Simulation summary

Calculations on Si solute in dimolybdenum carbide [Pbcn, #60] (rich limits set by the pure elements or spontaneous vacancies, ignoring other compounds) with r²SCAN (remark: this method missed its lab check) yield a Q (V_Mo mechanism, equilibrium, Mo-rich, from the most stable site) of 4.69 eV and an activation energy for Mo-vacancy-mediated diffusion at equilibrium under C-rich conditions, referenced to the most stable site of 4.44 eV.